Simulation summary

compound & symmetry & system & method & remark & magnetic moment [μB per atom] \\
\hline
rutile VO2 & P42/mnm & (101) surface, 4.8 Å film & PBEsol+SOC & - & 0.33 \\
Co2 Rh1 Sc3(101) & P4/mmm, No. 123 & 11.8 Å thick layer & PBEsol & - & 0.11 \\
B4 Mn3(100) & Immm, No. 71 & 7.3 Å thick layer & HSE03 & - & 1.25 \\
Co8 Ni1 Pt2 & Cm, No. 8 & - & r2SCAN & - & 1.50 \\
Co6Fe3Al2In & Immm & - & vdW-DF-cx & - & 1.25 \\
Mn1 Pt2 Se6 & C2/m, No. 12 & free-standing 2D crystal, 2 ML & rev-vdW-DF2+U & - & 0.33 \\
F6 Mo1 Zn1 & C2/m, No. 12 & free-standing 2D crystal, 1 ML & HLE17 & - & 0.25 \\
Cr1 Er1 O4 & I4$_{1}$/a, No. 88 & - & PBEsol & - & 0.56 \\
Fe3 Ga2(10$\bar{1}$1) & R$\bar{3}$m, No. 166 & 13.5 Å thick layer & HSE12 & - & 1.63 \\
CoNi2Cu & I4/mmm & (100) surface, 7.0 Å film & r2SCAN & - & 0.80 \\
Cl6 Cs2 Fe1 Li1 & Fm$\bar{3}$m, No. 225 & - & r2SCAN+rVV10 & not the ground state & 0.50 \\
Co2 In1 Ni2 Sb1(11$\bar{2}$0) & P$\bar{6}$m2, No. 187 & 8.5 Å thick layer & HSE06 & not the ground state & 0.74 \\
H1 Ho1 O1(110) & F$\bar{4}$3m, No. 216 & 9.2 Å thick layer & PBEsol & - & 1.33 \\
Cu2InFeSe4 & I-42m & (100) surface, 11.3 Å film & r2SCAN & - & 0.50 \\
Cl1 Pr1 Te1(100) & P4/nmm, No. 129 & 4.4 Å thick layer & PBEsol & - & 0.67 \\
Pd2 Sn1 U2(100) & P4/mbm, No. 127 & 7.4 Å thick layer & r2SCAN & - & 1.18 \\
MnFe2Ni2 & R-3m & (0001) surface, 12.0 Å film & r2SCAN & - & 2.27 \\
C15 LaCo2 & Fd-3m & - & r2SCAN & doubtful: two programs disagree under PBEsol & 0.52 \\
Co1 Pt1(101) & P4/nmm, No. 129 & 10.0 Å thick layer & PBEsol & - & 1.06 \\
Co1 Fe6 Ge1 & C2/m, No. 12 & - & PBEsol & - & 1.86 \\
ordered Fe$_{3}$Si$_{0.75}$Ge$_{0.25}$ & Pm$\bar{3}$m, No. 221 & - & PBEsol & - & 1.21 \\
Fe4 Ni5 & - & (100)-cut slab, ~11 Å thick ({110} of the parent cubic lattice), outermost Fe replaced by Mn & HSE06 & - & 1.91 \\
La1 Ni1 O3(010) & C2/c, No. 15 & 8.2 Å thick layer & HISS & - & 0.20 \\
RbNiBr$_{3}$ (rubidium nickel tribromide) & P6$_{3}$/mmc, No. 194 & (11$\bar{2}$0)-oriented surface, 10.9 Å thick layer & HSEsol & not the ground state & 0.40 \\
Co1 Mn1 Ni2(100) & I4/mmm, No. 139 & 5.2 Å thick layer & HSE06 & - & 1.91 \\
rhombohedral dysprosium oxyfluoride(0001) & - & 6.3 Å thick layer & r2SCAN & - & 1.67 \\
Ni3 Rh1 & Pm$\bar{3}$m, No. 221 & - & HSE06 & - & 1.04 \\
MnFe4Co & P3m1 & (11-20) surface, 6.1 Å film & PBEsol & doubtful & 1.18 \\
Fe2 Ni2 Pd1 Pt1(101) & P4/mmm, No. 123 & 7.7 Å thick layer & LDA & - & 1.31 \\
Cs2 K2 O4 Os1 & C2/m, No. 12 & - & HISS & - & 0.22 \\
Cu3 Si1 Ti2 & P6$_{3}$/mmc, No. 194 & - & HSEsol & - & 0.49 \\
Ge1 Mg1 Mn1(100) & P4/nmm, No. 129 & 7.7 Å thick layer & LDA & - & 0.83 \\